Computed values

compound; symmetry; system; method; remark; result
H₂ on partially silylated alpha-cristobalite SiO₂(101) with 2.4 OSiMe3 and 2.4 OH per nm²; -; coverage 0.61 × 10¹⁴ cm⁻², molecular state; r2SCAN+rVV10; one of several forms of this termination; "deformation energy of the surface 0.01 eV; deformation energy of the adsorbate 0.00 eV; interaction energy of the deformed adsorbate and surface -0.11 eV; nonlocal dispersion term of the adsorption energy -0.05 eV; zero-point energy change on adsorption 0.07 eV; highest harmonic wavenumber of the adsorbate 4356 cm-1"
gaseous GeMe3(SiCl3); -; name: trimethyl(trichlorosilyl)germane; ωB97M-V//ωB97X-D3(BJ); -; "Cl 3p share of the orbital emptied by vertical ionization 34 %; Ge 4p share of the orbital emptied by vertical ionization 24 %; C 2p share of the orbital emptied by vertical ionization 13 %; Si 3p share of the orbital emptied by vertical ionization 12 %; Si 3s share of the orbital emptied by vertical ionization 6 %; H 1s share of the orbital emptied by vertical ionization 5 %"
Nb3Be2; P4/mbm; r2SCAN structure; PBEsol; -; "product ρλ of resistivity and mean free path (constant mean free path, along a) 10.8 ×10⁻¹⁶ Ω m²; product ρλ of resistivity and mean free path (constant mean free path, along c) 7.49 ×10⁻¹⁶ Ω m²; product ρλ of resistivity and mean free path (constant mean free path, from the conductivity's mean over directions) 9.40 ×10⁻¹⁶ Ω m²"
ZB AlN containing 33.3% chromium (cation basis); -; fully relaxed, single Al₃₂Cr₁₆N₄₈ SQS; PBEsol; "not checked against measurements; a structure has almost no gap, so the k-mesh may be too coarse; an electronic state is unsure"; energy relative to the wurtzite phase -36.0 meV per formula unit
Si; -; Niᵢ–Zn(Si) complex, spin-polarized, total moment 2 μB at charge state 0 and 1 μB at charge state -1; HSE06; "the spin is unsure; such values missed their lab check"; "relaxation energy (charge 0, from the geometry of charge -1) 0.11 eV; Huang Rhys factor (charge 0, from the geometry of charge -1) 6.4; effective phonon energy (charge 0, along the 0/-1 configuration coordinate) 16 meV; relaxation energy (charge -1, from the geometry of charge 0) 0.10 eV; Huang Rhys factor (charge -1, from the geometry of charge 0) 5.9; effective phonon energy (charge -1, along the 0/-1 configuration coordinate) 16 meV"
gas-phase dissociative electron attachment e⁻ + Cu(acac)(CNMe) → Cu(acac) + CNMe⁻ (as loosely held pieces); -; CNMe: methyl isocyanide, acac: acetylacetonato; ωB97M-V//ωB97X-D3(BJ); not checked against measurements; thermochemical threshold energy at 0 K 1.90 eV
4H-SiC; -; Al(Si), 4H polytype, Si(h) site, q = -1, no phonon-carrier scattering, defect concentration 1×10²⁰ cm⁻³; HSE06 (partly with r2SCAN force constants) + T-matrix and Boltzmann transport; "the same calculation in r2SCAN missed its lab check on dopants that give free carriers; the defect's scattering is probably a little low"; "lattice thermal conductivity at 300 K (perpendicular to c) 446 W/(m K); lattice thermal conductivity at 300 K (along c) 368 W/(m K)"
SiCl(CH₃)₃ on the (110) surface of molybdenum; -; -; rev-vdW-DF2; -; "zero-point energy change on adsorption 0 eV; net Bader charge on the adsorbate -0.06 e; work function change on adsorption (one adsorbate per 1.12 nm²) -1.12 eV; highest harmonic wavenumber of the adsorbate 3031 cm-1"
amorphous In-Ga oxide (In:Ga = 3:1); -; "O atom (neighbours Ga at 1.93 Å (which has 5 O), In at 2.08 Å (4 O), In at 2.24 Å (6 O), In at 2.30 Å (5 O); 2.91 Å from the defect) at an O vacancy (charge +1; the missing O was bonded to 3 In; nearest metals In at 2.1 Å, In at 2.3 Å, In at 2.4 Å, In at 2.8 Å and Ga at 3.7 Å)"; HSE06 on r2SCAN geometries; "a learned potential made the glass; it may ionize in a larger cell; this form is never the stable one in HSE06"; "net s spin on the atom (in its PAW sphere) 0.008 electrons; net p spin on the atom (in its PAW sphere) 0.057 electrons"
bare W(110); -; "reaction Hf(OiPr)4 → Hf(OiPr)3* + OiPr* (Hf(OiPr)4 = tetraisopropoxohafnium) at a full inhibitor layer of acetic acid (bound by AcOH → C2H3O2* + ½ H2; 7.4 per nm²), 1.48 nm² cell, gas at 10 Pa"; transition-state theory on r2SCAN+rVV10; "not checked against measurements; from a constrained structure, not a true saddle; the final products' energy is unknown; with estimated vibrations"; "log10 of the net rate per site in s⁻¹, ignoring competing reactions (150 °C) -101.5; log10 of the net rate per site in s⁻¹, ignoring competing reactions (250 °C) -83.2; log10 of the net rate per site in s⁻¹, ignoring competing reactions (350 °C) -70.8"
polar orthorhombic (Pca21) Hf0.5Zr0.5O2 with Fe on 6.25% of the cation sites and compensating vacancies on 1.56% of the O sites; -; stress-free, one quasi-random Hf15Zr15Fe2O63 cell, uniform polarization reversal through the tetragonal structure; PBEsol; "the same calculation in r2SCAN+rVV10 missed its lab check; the tetragonal structure is distorted; real films switch at far lower fields"; "intrinsic coercive field from the path's steepest slope (forward) 11.5 MV/cm; intrinsic coercive field from the path's steepest slope (backward) 10.6 MV/cm"
low-density amorphous structure of InGaZnO₄ at 4.75 grams per cubic centimetre; -; "O atom (bonded to 2 In and 2 Ga; 3.70 Å from the defect) at interstitial H (charge -1; as H on metal; nearest metals Ga at 1.5 Å, In at 3.0 Å, Ga at 3.2 Å, Ga at 3.4 Å and Ga at 3.5 Å)"; r²SCAN; "such values missed their lab check; a learned potential made the glass; usually not the lowest form at this charge; the sign means little, as η is near 1"; "quadrupole coupling C_Q of ¹⁷O -2.19 MHz; field-gradient asymmetry η 0.99"
wurtzite Al0.67Sc0.33N with Ga on 8.33% of the cation sites; -; (0001) film at 0% biaxial strain, one quasi-random Al28Sc16Ga4N48 cell, single domain; PBEsol; not checked against measurements; "piezoelectric constant e33 2.59 C/m²; piezoelectric constant e31 -0.75 C/m²; piezoelectric constant e15 -0.26 C/m²; piezoelectric constant e31,f of a clamped film -2.54 C/m²"
rhombohedral Ni3Se2; R32; r2SCAN structure; PBEsol + Boltzmann transport with a constant mean free path; not checked against measurements; "transverse orbital magnetoresistance Δρ/ρ (averaged over three axes, with field times mean free path at 100 T nm) 0.54 %; transverse orbital magnetoresistance Δρ/ρ (averaged over three axes, with field times mean free path at 1000 T nm) 21 %; longitudinal orbital magnetoresistance Δρ/ρ (averaged over three axes, with field times mean free path at 100 T nm) 0.18 %; longitudinal orbital magnetoresistance Δρ/ρ (averaged over three axes, with field times mean free path at 1000 T nm) 5.8 %"
HfN; #225; Hᵢ, at 1 bar H₂, assuming no compound formation; r2SCAN+rVV10 on rescaled r2SCAN geometries; not checked against measurements; "log10 of the solubility in H atoms per host atom (100 °C) -23.4; log10 of the solubility in H atoms per host atom (400 °C) -14.6; log10 of the solubility in H atoms per host atom (800 °C) -10.6"
monoclinic (P21/c) HfO2 with La on 12.5% of the cation sites, Ce on 6.25% of the cation sites and compensating vacancies on 3.12% of the O sites; -; stress-free, one quasi-random Hf26La4Ce2O62 cell; HSE06 on r2SCAN+rVV10 geometries; "not checked against measurements; the polar phase is strongly distorted"; energy relative to the polar Pca21 phase 18.2 meV per formula unit